## Sn2PbGeSe2Te2 [Pm], -1.6% biaxial strain in the (001) plane
r2SCAN+rVV10 results
longest Te–X distance (X = first-shell neighbor): 3.655 Å
strain perpendicular to the (001) plane: 0.601 %

## Pt3Zn2Sb [P-3m1]
LDA results
average volume per atom: 15.8 A^3/atom

## orthorhombic ordered Sr0.5Ca0.5Mg2AlSn [Amm2]
r²SCAN results
remark: without LO-TO splitting
highest-frequency Γ mode without LO–TO splitting: 319 cm⁻¹

## tetragonal ordered Cd0.5Zn0.5S [P-4m2], +1.6% uniaxial deformation along [001]
PBEsol on HSE06 bands with spin–orbit coupling results
300 K electron mobility averaged over x, y and z: 407.2 cm² V⁻¹ s⁻¹
μe along the stress axis at 300 K: 412.9 cm² V⁻¹ s⁻¹
average electron mobility perpendicular to the stress at 300 K: 404.4 cm² V⁻¹ s⁻¹
hole mobility μh at 300 K (averaged over directions): 43.35 cm² V⁻¹ s⁻¹
hole mobility along the stress direction at 300 K: 41.56 cm² V⁻¹ s⁻¹
average hole mobility perpendicular to the stress at 300 K: 44.25 cm² V⁻¹ s⁻¹

## orthorhombic ordered Mg0.25Cd0.75Se0.25Te0.75 [Pmm2], +2% uniaxial deformation along [010]
PBEsol results
calculated lowest direct bandgap: 0.821 eV

## trigonal InAl2AsSb2 [P3m1]
HSE06 results
calculated lowest direct bandgap: 0.418 eV
mh* (harmonic average over directions): 0.158 m_e
isotropic shear modulus μ (Hill approximation): 31.12 GPa
Young's modulus (Voigt–Reuss–Hill average): 78.65 GPa
elastic stiffness constant C11: 100.1 GPa
elastic stiffness constant C12: 33.38 GPa

## rhombohedral CaAl2P2 [R-3m]
optB88-vdW results
remark: doubtful: it includes the strain energy of another functional's geometry
formation energy: -0.91 eV/atom

## monoclinic ZrPt2S3Se3 [Cm]
HSE06+D3(BJ) results
electron effective mass: 0.43 m_e

## monoclinic Ba2SrZnS4 [P2/m]
GW (G0W0 from r2SCAN) results
calculated E_gap: 2.88 eV

## monoclinic Cu2HgGeS3Se [Cm]
LDA results
remark: doubtful: it includes the strain energy of another functional's geometry
formation energy: -0.35 eV/atom

## tetragonal Ru2SiP [P4/mmm]
vdW-DF2 results
mean density of states in a window of roughly ±0.2 eV centred on EF: 0.525 states/eV per atom
isotropic shear modulus μ (Hill approximation): 86.28 GPa
Young's modulus (Voigt–Reuss–Hill average): 223.2 GPa
elastic stiffness constant C11: 331.0 GPa
elastic stiffness constant C12: 101.4 GPa
elastic stiffness constant C13: 112.5 GPa

## orthorhombic ordered Sc0.25Al0.5Ga0.25N [Pmm2], at the lattice parameters of YAl2GaN4
r²SCAN results
εs: 10.6

## tetragonal NbCo4Al5 [P4/mmm]
LDA results
average volume per atom: 12.0 A^3/atom

## tetragonal CaAl2Te4 [P4/nbm]
MACE-MPA-0 (machine-learned potential) results
formation energy: -0.82 eV/atom

## monoclinic Ir2Ag5 [C2/m]
vdW-DF3-opt2 results
mean density of states in a window of roughly ±0.2 eV centred on EF: 0.851 states/eV per atom

## rhombohedral ordered In0.5Ga0.5As0.25P0.75 [R3m], pressurized to 2 GPa
HSE06 results
calculated E_gap: 0.79 eV

## rhombohedral ZrTi2TaN4 [R3m]
PET-OMAD-S (machine-learned potential) results
bulk modulus B0: 264 GPa

## orthorhombic TiS2 [Pbca]
PET-MAD-S 1.6 (machine-learned potential) results
remark: without LO-TO splitting
highest-frequency Γ mode without LO–TO splitting: 393 cm⁻¹

## AlNbO4 [F-43m], at 8 GPa
PBEsol results
εs: 3.8
experiment: AlNbO4 (C2/m) at ambient pressure: static permittivity = 12 (ceramic, at microwave frequency)

## Ti4PtS5Se5 [P3m1]
rVV10 results
mean density of states in a window of roughly ±0.4 eV centred on EF: 0.368 states/eV per atom
isotropic shear modulus μ (Hill approximation): 24.06 GPa
Young's modulus (Voigt–Reuss–Hill average): 60.22 GPa
elastic stiffness constant C11: 122.1 GPa
elastic stiffness constant C12: 32.32 GPa
elastic stiffness constant C13: 18.31 GPa

## wurtzite Si0.5Ge0.5
PET-OMat-S (machine-learned potential) results
lowest zone-centre optic mode frequency (negative when imaginary): 72.84 cm⁻¹

## Be5Sc [P6/mmm]
r²SCAN results
bulk modulus B0: 111 GPa

## In2GaAlP4 [P-4m2]
PBEsol results
remark: doubtful
εs: 13.0

## triclinic SeOF2 [P1], pressurized to 1 GPa
HSE06+D3(BJ) results
calculated lowest direct bandgap: 6.072 eV

## orthorhombic Sr2CuO3 [Immm], (010) plane strained biaxially by -2%
r²SCAN results
remark: without LO-TO splitting
highest-frequency Γ mode without LO–TO splitting: 530 cm⁻¹

## monoclinic PdPt3Te4 [C2/m]
SOGGA results
mean density of states in a window of roughly ±0.2 eV centred on EF: 0.534 states/eV per atom

## orthorhombic TiCuAl6 [Cmmm]
WC results
mean density of states in a window of roughly ±0.2 eV centred on EF: 0.679 states/eV per atom

## tetragonal MgTiZr2C [P4/mmm]
PET-OMAD-S (machine-learned potential) results
remark: without LO-TO splitting
highest-frequency Γ mode without LO–TO splitting: 606 cm⁻¹

## Li2MgTiSe4 [I-4]
PBEsol results
electron effective mass: 1.83 m_e

## tetragonal K2TeCl4 [I4/mmm]
PBEsol results
electron effective mass: 0.74 m_e

## rock salt PbS
r2SCAN+rVV10 results
unit-cell edge length a: 5.942 Å
ρ: 7.576 g/cm3
average nearest-neighbor distance: 2.971 Å
shortest Pb nearest-neighbour distance: 2.971 Å
longest Pb–X distance (X = first-shell neighbor): 2.971 Å
experiment: a = 5.94 Å (300 K), density = 7.6 g/cm³ (galena)

## tetragonal Fr2ZnF4 [I4/mmm]
PBEsol results
isotropic shear modulus μ (Hill approximation): 13.31 GPa
Young's modulus (Voigt–Reuss–Hill average): 34.71 GPa
elastic stiffness constant C11: 54.65 GPa
elastic stiffness constant C12: 25.86 GPa
elastic stiffness constant C13: 18.09 GPa